{"formula": "Mg6SeTe5", "sg": "C2/m", "xc": "hybrid DFT (HSE06)", "mass density [g/cm^3]": 4.754, "average nearest-neighbor distance ⟨dNN⟩ [Å]": 2.857, "cell length a [Å]": 7.176, "unit-cell parameter b [Å]": 12.43, "lattice parameter c [Å]": 7.168, "angle between the a and c axes of the conventional cell [degrees]": 109.5}
{"formula": "F3Li2NaO3W", "sg": "R3", "xc": "DFT-PBEsol", "mass density [g/cm^3]": 4.780, "average nearest-neighbor distance ⟨dNN⟩ [Å]": 1.925, "cell length a [Å]": 5.204, "lattice parameter c [Å]": 14.47, "mean interatomic distance between sodium and its 6 nearest neighbouring atoms [Å]": 2.326, "mean interatomic distance between lithium and its 6 nearest neighbouring atoms [Å]": 2.117}
{"formula": "BeHg2SeTe3Zn", "sg": "Pm", "xc": "DFT-PBEsol", "mass density [g/cm^3]": 6.970, "average nearest-neighbor distance ⟨dNN⟩ [Å]": 2.496, "cell length a [Å]": 6.089, "unit-cell parameter b [Å]": 4.285, "lattice parameter c [Å]": 8.559, "angle between the a and c axes of the conventional cell [degrees]": 90.21}
{"formula": "Cu2W2O7", "sg": "P-1", "xc": "DFT (r2SCAN)", "mass density [g/cm^3]": 7.505, "average nearest-neighbor distance ⟨dNN⟩ [Å]": 1.824, "cell length a [Å]": 6.018, "unit-cell parameter b [Å]": 7.199, "lattice parameter c [Å]": 7.200, "mean interatomic distance between tungsten and its 4 nearest neighbouring atoms [Å]": 1.849}
{"formula": "Mg8Zn2S8TeSe", "sg": "Cm", "xc": "DFT-PBEsol", "mass density [g/cm^3]": 2.834, "average nearest-neighbor distance ⟨dNN⟩ [Å]": 2.429, "cell length a [Å]": 32.87, "unit-cell parameter b [Å]": 4.038, "lattice parameter c [Å]": 6.977, "angle between the a and c axes of the conventional cell [degrees]": 94.16}
{"formula": "ordered Cs0.75K0.25Au", "sg": "Im-3m", "xc": "DFT (r2SCAN)", "mass density [g/cm^3]": 6.819, "average nearest-neighbor distance ⟨dNN⟩ [Å]": 3.646, "cell length a [Å]": 8.420, "mean interatomic distance between cesium and its 8 nearest neighbouring atoms [Å]": 3.646, "mean interatomic distance between potassium and its 8 nearest neighbouring atoms [Å]": 3.646}
{"formula": "HfPZnZr2", "sg": "Cmc2_1", "xc": "DFT-PBEsol", "mass density [g/cm^3]": 7.993, "average nearest-neighbor distance ⟨dNN⟩ [Å]": 2.561, "cell length a [Å]": 3.879, "unit-cell parameter b [Å]": 10.32, "lattice parameter c [Å]": 9.489, "mean interatomic distance between zirconium and its 4 nearest neighbouring atoms [Å]": 2.650}
{"formula": "Cd4SSe2Te", "sg": "Cm", "xc": "hybrid DFT (HSE06)", "mass density [g/cm^3]": 5.379, "average nearest-neighbor distance ⟨dNN⟩ [Å]": 2.631, "cell length a [Å]": 14.29, "unit-cell parameter b [Å]": 8.750, "lattice parameter c [Å]": 10.42, "angle between the a and c axes of the conventional cell [degrees]": 133.3}
{"formula": "CPRu2Sc", "sg": "Cmcm", "xc": "DFT (r2SCAN)", "mass density [g/cm^3]": 6.988, "average nearest-neighbor distance ⟨dNN⟩ [Å]": 2.081, "cell length a [Å]": 3.588, "unit-cell parameter b [Å]": 11.23, "lattice parameter c [Å]": 6.841, "avg. NN distance (Ru) [Å]": 1.847}
{"formula": "Al4As2B5GaP8", "sg": "Cm", "xc": "DFT (r2SCAN)", "mass density [g/cm^3]": 3.203, "average nearest-neighbor distance ⟨dNN⟩ [Å]": 2.129, "cell length a [Å]": 29.79, "unit-cell parameter b [Å]": 3.550, "lattice parameter c [Å]": 6.185, "angle between the a and c axes of the conventional cell [degrees]": 93.79}
{"formula": "MnRuBi2P2", "sg": "Pm", "xc": "DFT (r2SCAN)", "mass density [g/cm^3]": 8.701, "average nearest-neighbor distance ⟨dNN⟩ [Å]": 2.461, "cell length a [Å]": 5.571, "unit-cell parameter b [Å]": 3.365, "lattice parameter c [Å]": 6.474, "angle between the a and c axes of the conventional cell [degrees]": 90.01}
{"formula": "Ag4Au5Cu", "sg": "P2/m", "xc": "DFT (r2SCAN)", "mass density [g/cm^3]": 14.58, "average nearest-neighbor distance ⟨dNN⟩ [Å]": 2.777, "cell length a [Å]": 7.092, "unit-cell parameter b [Å]": 2.901, "lattice parameter c [Å]": 8.398, "angle between the a and c axes of the conventional cell [degrees]": 102.8}
{"formula": "AlInS2Te", "sg": "Cm", "xc": "r²SCAN+D3(BJ)", "mass density [g/cm^3]": 4.353, "average nearest-neighbor distance ⟨dNN⟩ [Å]": 2.390, "cell length a [Å]": 20.51, "unit-cell parameter b [Å]": 3.916, "lattice parameter c [Å]": 6.337, "angle between the a and c axes of the conventional cell [degrees]": 90.32}
{"formula": "CoNiPtSi3", "sg": "Pm", "xc": "DFT (r2SCAN)", "mass density [g/cm^3]": 8.931, "average nearest-neighbor distance ⟨dNN⟩ [Å]": 2.328, "cell length a [Å]": 5.727, "unit-cell parameter b [Å]": 3.289, "lattice parameter c [Å]": 7.858, "angle between the a and c axes of the conventional cell [degrees]": 94.25}
{"formula": "AlBiGeSr2", "sg": "P2_1/m", "xc": "DFT (r2SCAN)", "mass density [g/cm^3]": 4.916, "average nearest-neighbor distance ⟨dNN⟩ [Å]": 2.908, "cell length a [Å]": 8.948, "unit-cell parameter b [Å]": 4.427, "lattice parameter c [Å]": 9.217, "angle between the a and c axes of the conventional cell [degrees]": 116.5}
{"formula": "TiV3Ru2Si4", "sg": "Amm2", "xc": "DFT (r2SCAN)", "mass density [g/cm^3]": 6.308, "average nearest-neighbor distance ⟨dNN⟩ [Å]": 2.418, "cell length a [Å]": 3.620, "unit-cell parameter b [Å]": 8.588, "lattice parameter c [Å]": 8.724, "mean interatomic distance between titanium and its 15 nearest neighbouring atoms [Å]": 2.867}
{"formula": "Al4Co8NbTa3", "sg": "Pm-3m", "xc": "DFT-PBEsol", "mass density [g/cm^3]": 9.881, "average nearest-neighbor distance ⟨dNN⟩ [Å]": 2.548, "cell length a [Å]": 5.889, "mean interatomic distance between niobium and its 8 nearest neighbouring atoms [Å]": 2.554, "mean interatomic distance between tantalum and its 8 nearest neighbouring atoms [Å]": 2.549}
{"formula": "P2SnSr2", "sg": "Cmc2_1", "xc": "hybrid DFT (HSE06)", "mass density [g/cm^3]": 4.290, "average nearest-neighbor distance ⟨dNN⟩ [Å]": 2.778, "cell length a [Å]": 4.033, "unit-cell parameter b [Å]": 20.44, "lattice parameter c [Å]": 6.684, "avg. NN distance (P) [Å]": 2.588}
{"formula": "Ac3La", "sg": "Pm-3m", "xc": "DFT (r2SCAN)", "mass density [g/cm^3]": 7.790, "average nearest-neighbor distance ⟨dNN⟩ [Å]": 3.954, "mean interatomic distance between actinium and its 12 nearest neighbouring atoms [Å]": 3.954, "mean interatomic distance between lanthanum and its 12 nearest neighbouring atoms [Å]": 3.954}
{"formula": "Zn3CdS4", "sg": "Pm", "xc": "hybrid DFT (HSE06)", "mass density [g/cm^3]": 4.268, "average nearest-neighbor distance ⟨dNN⟩ [Å]": 2.369, "cell length a [Å]": 6.795, "unit-cell parameter b [Å]": 3.904, "lattice parameter c [Å]": 13.02, "angle between the a and c axes of the conventional cell [degrees]": 100.2}
{"formula": "Sn3TiTe8", "sg": "R-3m", "xc": "r²SCAN+D3(BJ)", "mass density [g/cm^3]": 6.343, "average nearest-neighbor distance ⟨dNN⟩ [Å]": 2.859, "cell length a [Å]": 8.250, "lattice parameter c [Å]": 18.99, "mean interatomic distance between tin and its 6 nearest neighbouring atoms [Å]": 2.966}
{"formula": "AlAs2GaIn6N6", "sg": "Cm", "xc": "r²SCAN+rVV10", "mass density [g/cm^3]": 6.333, "average nearest-neighbor distance ⟨dNN⟩ [Å]": 2.110, "cell length a [Å]": 11.74, "unit-cell parameter b [Å]": 7.065, "lattice parameter c [Å]": 8.494, "angle between the a and c axes of the conventional cell [degrees]": 130.6}
{"formula": "Sn2Ge6SeS3Te4", "sg": "Pm", "xc": "DFT-PBEsol", "mass density [g/cm^3]": 5.846, "average nearest-neighbor distance ⟨dNN⟩ [Å]": 2.756, "cell length a [Å]": 7.029, "unit-cell parameter b [Å]": 4.057, "lattice parameter c [Å]": 13.73, "angle between the a and c axes of the conventional cell [degrees]": 99.80}
{"formula": "AlCdPt4Zn2", "sg": "Amm2", "xc": "DFT (r2SCAN)", "mass density [g/cm^3]": 14.57, "average nearest-neighbor distance ⟨dNN⟩ [Å]": 2.690, "cell length a [Å]": 5.761, "unit-cell parameter b [Å]": 5.781, "lattice parameter c [Å]": 14.38, "mean interatomic distance between zinc and its 12 nearest neighbouring atoms [Å]": 2.779}
{"formula": "ordered Hf2.5Ti1.5Zn", "sg": "Amm2", "xc": "DFT (r2SCAN)", "mass density [g/cm^3]": 10.10, "average nearest-neighbor distance ⟨dNN⟩ [Å]": 2.886, "cell length a [Å]": 4.435, "unit-cell parameter b [Å]": 4.380, "lattice parameter c [Å]": 19.74, "mean interatomic distance between titanium and its 12 nearest neighbouring atoms [Å]": 3.040}
{"formula": "CdHgMg3SeTe4", "sg": "Cm", "xc": "hybrid DFT (HSE06)", "mass density [g/cm^3]": 4.916, "average nearest-neighbor distance ⟨dNN⟩ [Å]": 2.724, "cell length a [Å]": 23.61, "unit-cell parameter b [Å]": 4.550, "lattice parameter c [Å]": 6.371, "angle between the a and c axes of the conventional cell [degrees]": 105.7}
{"formula": "Mo2Ni3Pt4", "sg": "C2/m", "xc": "DFT (r2SCAN)", "mass density [g/cm^3]": 15.51, "average nearest-neighbor distance ⟨dNN⟩ [Å]": 2.599, "cell length a [Å]": 8.611, "unit-cell parameter b [Å]": 3.788, "lattice parameter c [Å]": 7.987, "angle between the a and c axes of the conventional cell [degrees]": 109.3}
{"formula": "platinum tetrafluoride", "sg": "I4_1md", "xc": "hybrid DFT (HSE06)", "mass density [g/cm^3]": 6.747, "lattice parameter c [Å]": 5.958, "mean interatomic distance between platinum and its 6 nearest neighbouring atoms [Å]": 1.960, "expt.": "PtF4 (Fdd2): density 7.08 g/cm³"}
{"formula": "As3B2In3P2", "sg": "Imm2", "xc": "DFT (r2SCAN)", "mass density [g/cm^3]": 5.200, "average nearest-neighbor distance ⟨dNN⟩ [Å]": 2.345, "mean interatomic distance between boron and its 4 nearest neighbouring atoms [Å]": 2.194}
{"formula": "Pt2AuPd5", "sg": "I4/mmm", "xc": "DFT (r2SCAN)", "mass density [g/cm^3]": 15.15, "average nearest-neighbor distance ⟨dNN⟩ [Å]": 2.788, "cell length a [Å]": 5.580, "lattice parameter c [Å]": 7.882, "mean interatomic distance between palladium and its 12 nearest neighbouring atoms [Å]": 2.789}
{"formula": "BaS5SnSr3", "sg": "Cm", "xc": "DFT (r2SCAN)", "mass density [g/cm^3]": 3.981, "average nearest-neighbor distance ⟨dNN⟩ [Å]": 2.941, "cell length a [Å]": 13.61, "unit-cell parameter b [Å]": 6.093, "lattice parameter c [Å]": 9.621, "angle between the a and c axes of the conventional cell [degrees]": 134.8}
{"formula": "Cu3NiSe4", "sg": "P-43m", "xc": "DFT (r2SCAN)", "mass density [g/cm^3]": 5.723, "average nearest-neighbor distance ⟨dNN⟩ [Å]": 2.363, "cell length a [Å]": 5.474, "mean interatomic distance between selenium and its 4 nearest neighbouring atoms [Å]": 2.365}